Within DFT-r2SCAN, triclinic Ta11O2 in #1 is found to have a volume of 16.1 Å³ per atom.